Computed values

Ti grown pseudomorphically on Ag(100); r2SCAN+rVV10 (remark: this method missed its lab check on wetting); energy per atom to add monolayer 1 from the unstrained bulk metal (negative if it wets) 0.68 eV; energy per atom to add monolayer 2 from the unstrained bulk metal -0.49 eV; energy per atom to add monolayer 3 from the unstrained bulk metal 0.18 eV; change in surface energy from the first monolayer, against the bulk metal 1.31 J/m²; binding energy per atom of the first monolayer against free atoms (positive if bound) 4.20 eV; energy per atom to bury the first monolayer under the substrate's top layer -0.58 eV
pseudomorphic Mo on bare MgO(100); r2SCAN+rVV10 (remark: this method missed its lab check on wetting); energy per atom to add monolayer 1 from the unstrained bulk metal (negative if it wets) 3.11 eV; energy per atom to add monolayer 2 from the unstrained bulk metal -0.16 eV; energy per atom to add monolayer 3 from the unstrained bulk metal 0.43 eV; change in surface energy from the first monolayer, against the bulk metal 5.67 J/m²; binding energy per atom of the first monolayer against free atoms (positive if bound) 2.88 eV
pseudomorphic Pt on TiN(111), with a full layer of O in the places of the next N; r2SCAN+rVV10 (remark: this method missed its lab check on wetting; an idealized termination); energy per atom to add monolayer 1 from the unstrained bulk metal (negative if it wets) 1.94 eV; energy per atom to add monolayer 2 from the unstrained bulk metal 0.08 eV; energy per atom to add monolayer 3 from the unstrained bulk metal 0.07 eV; change in surface energy from the first monolayer, against the bulk metal 4.03 J/m²; binding energy per atom of the first monolayer against free atoms (positive if bound) 4.17 eV
pseudomorphic Al film on TiN(111), with the next N layer fully replaced by O; rev-vdW-DF2 (remark: the same calculation in r2SCAN+rVV10 missed its lab check on wetting; an idealized termination); energy per atom to add monolayer 1 from the unstrained bulk metal (negative if it wets) -0.20 eV; energy per atom to add monolayer 2 from the unstrained bulk metal 0.24 eV; energy per atom to add monolayer 3 from the unstrained bulk metal 0.00 eV; change in surface energy from the first monolayer, against the bulk metal -0.41 J/m²; binding energy per atom of the first monolayer against free atoms (positive if bound) 3.54 eV